Formula, Case, Theory, Remark, ¹⁷O NMR quadrupolar coupling parameter C_Q [MHz], Asymmetry ηQ of the quadrupole coupling tensor
underdense amorphous InGaZnO4 of density 5.24 g/cm³, "O atom (bonded to 3 In and 1 Zn; 3.00 Å from the defect) at an O vacancy (charge 0; the missing O was bonded to 1 In, 1 Ga and 1 Zn; nearest metals In at 1.4 Å, Ga at 1.4 Å, Zn at 2.6 Å, Zn at 3.4 Å and Zn at 3.5 Å)", r2SCAN, such values missed their lab check; a learned potential made the glass, 2.90, 0.77
amorphous phase of In-Ga-Zn-O with 3:1:1 cation stoichiometry, "O atom (bonded to 2 Ga at 1.78 to 1.80 Å), quenched structure 3, no defects", r2SCAN, "such values missed their lab check; a learned potential made the glass; the sign means little, as η is near 1", -5.12, 1